DFT results

Formula, Space group, Theory, G [GPa], Tensile modulus [GPa], ν, Calculated density [g/cm3], K [GPa], Universal anisotropy, experiment
VW2B2, "P4/mbm, #127", r2SCAN, 228, 558, 0.22, 13.5, 334, 0.05, -
Cu2HgSnS4, "Pmn21, #31", r2SCAN, 25.0, 67.0, 0.34, 5.59, 70.1, 0.33, "Cu2HgSnS4 (stannite, I-42m): density 5.646 g/cm³ (300 K, X-ray)"
V5Al2C3, R-3m, r2SCAN, 152, 363, 0.20, 5.08, 199, 0.06, -
Ca2Pd6P, "C2/m, #12", r2SCAN, 31.2, 86.0, 0.38, 7.96, 117, 0.45, -
CrPS4, "P-1, #2", r2SCAN+rVV10, 12.4, 30.8, 0.25, 2.68, 15.1, 5.1, CrPS4 (C2): density 2.88 g/cm³ (directly measured density)
Sc3SnN2, "P63/mmc, #194", r2SCAN, 99.1, 240, 0.21, 5.20, 138, 0.04, -
Sc4FeBi, "C2/c, #15", r2SCAN, 19.7, 53.0, 0.35, 5.41, 58.3, 7.6, -
NbV2Sb, "Ama2, #40", r2SCAN, 83.8, 215, 0.28, 8.17, 166, 0.37, -